Computed values

Within transition-state theory on HSE06-D3(BJ)//r2SCAN+rVV10, the reaction O-H* + MoOCl4 → O-MoOCl3* + HCl on amorphous TiO₂ surface with an OH density of 4.1 nm⁻² (surface cell area 1.46 nm², p = 10 Pa) (remark: r2SCAN+rVV10 missed its lab check on sticking probabilities; a lower path may exist; one patch of a glass that a learned potential made; with estimated vibrations) is found to have an activation energy for reaction out of the adsorbed state from the Arrhenius equation at 250 °C of 0.52 eV, a lg(k/s⁻¹) for the reaction starting from the adsorbed state, 250 °C of 7.6, a log10 of the reverse rate constant in s⁻¹ at 250 °C of 6.1 and a decadic logarithm of the reaction probability per incident molecule at 250 °C of 0.0.
Within rev-vdW-DF2, the reaction CH3CO* → CH3C* + O* on Cu(111) (remark: this method missed its lab check) is found to have an activation energy from the adsorbed reactant of 1.68 eV.